Calculated properties

A neutral vacant rubidium site in orthorhombic K1 Pt1 Rb1 Te2 in Imm2 (40-atom cell, μ$_{i}$ = μ$_{i}$(pure element)) was studied in PET-OMat-S (machine-learned potential), where its formation energy equals 1.53 eV.
Within r²SCAN, a neutral Se interstitial in La5PSe4 in I4/mmm (30-atom cell, from the pure elements) is found to have a formation energy of 0.72 eV.
Within HSE, neutral titanium on the germanium site in hexagonal Ge3 Ta2 Ti3 in P6$_{3}$/mcm (32-atom cell, μ$_{i}$ = μ$_{i}$(pure element)) (remark: doubtful: it includes the strain energy of another functional's geometry) is found to have a formation energy of 2.25 eV.
Within r2SCAN+SOC, neutral silver on the copper site (site 3 of 3) in orthorhombic Ag1 Cu7 in Cmmm (supercell size: 32 atoms, chemical potential limit: Cu-rich) (remark: doubtful: it includes the strain energy of another functional's geometry) is found to have a formation energy of -0.05 eV.
Within HSE, neutral rhodium on the sodium site in rhombohedral Na1 Rh1 Se2 in R$\bar{3}$m (28-atom cell, μ$_{i}$ = μ$_{i}$(pure element)) (remark: doubtful: it includes the strain energy of another functional's geometry) is found to have a formation energy of 2.70 eV.
Within HSE06+D3(BJ), a neutral Te vacancy (site 3 of 3) in Hf2Pt2Se5Te3 in Pm (24-atom cell, from the pure elements) (remark: doubtful: it includes the strain energy of another functional's geometry) is found to have a formation energy of 2.36 eV.
Neutral magnesium on the zinc site in monoclinic Ir1 Mg1 Zn1 in C2/m (36-atom cell, μ$_{i}$ = μ$_{i}$(pure element)) was studied in r²SCAN, where its formation energy equals 0.47 eV.
A neutral vacant palladium site in tetragonal In1 Pd1 Ti2 in P4/mmm (32-atom cell, μ$_{i}$ = μ$_{i}$(pure element)) was studied in HSE (remark: doubtful: it includes the strain energy of another functional's geometry), where its formation energy equals 2.89 eV.
Within SevenNet-0 (machine-learned potential), a neutral Ga-on-Sc antisite in ScRuGa5 in P4/mmm (28-atom cell, from the pure elements) is found to have a formation energy of 2.48 eV.
A neutral vacant tin site in monoclinic Bi4 In5 Sn2 in P2/m (33-atom cell, μ$_{i}$ = μ$_{i}$(pure element)) was studied in GGA-PBEsol, where its formation energy equals 0.28 eV.
Neutral gold on the magnesium site in tetragonal Ag1 Au2 Mg2 in P4/mbm (30-atom cell, μ$_{i}$ = μ$_{i}$(pure element)) was studied in PET-OMat-S (machine-learned potential), where its formation energy equals 1.00 eV.
Within HSE, a neutral N vacancy (next to 3 Hf and 3 Ti) in Hf6TiC5N2 in Cm (42-atom cell, from the pure elements) (remark: doubtful: it includes the strain energy of another functional's geometry) is found to have a formation energy of 2.50 eV.
Within SevenNet-0 (machine-learned potential), a neutral vacant bismuth site (site 2 of 2) in tetragonal Bi3 Pd12 Zr1 in P4/mmm (32-atom cell, μ$_{i}$ = μ$_{i}$(pure element)) is found to have a formation energy of 2.02 eV.
Within PET-OMat-S (machine-learned potential), neutral interstitial tin in trigonal S4 Se2 Sn2 Ta1 in P$\bar{3}$m1 (36-atom cell, μ$_{i}$ = μ$_{i}$(pure element)) (remark: doubtful: it includes the strain energy of another functional's geometry) is found to have a formation energy of 0.82 eV.
Within GGA-PBEsol, a neutral Pd vacancy (site 3 of 5) in RhPd12Ag3 in P4/mmm (32-atom cell, from the pure elements) is found to have a formation energy of 1.35 eV.
A neutral vacant germanium site (8-fold site) in tetragonal Ca1 Ge3 Zn4 in P4/mmm (32-atom cell, μ$_{i}$ = μ$_{i}$(pure element)) was studied in BEEF-vdW (remark: doubtful: it includes the strain energy of another functional's geometry), where its formation energy equals -0.43 eV.